Simulation summary

β-Ga2O3 (C2/m) with H on 5.56% of the O sites (3.2×10²¹ cm⁻³), periodic array of neutral dopants, site beside 3 Ga (1 of them tetrahedral), at the undoped r2SCAN lattice, site symmetry m, no spin-orbit coupling by LAK on r2SCAN geometries (remark: not checked against measurements; another form is close in energy, and other methods may prefer it; its carriers are neither clearly free nor bound) => electron–dopant scattering potential (rms matrix element × cell volume) for states 0.87 Å⁻¹ apart and 1.74 eV from the band edge 150 eV Å³